Simulation summary

At the the study of doping limits (r2SCAN+rVV10, against HSE06's band edges) level, cubic Cu₃In₂Ga₃P₂S₆ [I4̄3m] shows a p-type doping limit above the valence-band top of 0.28 eV and a n-type doping limit below the conduction-band bottom of 0.38 eV.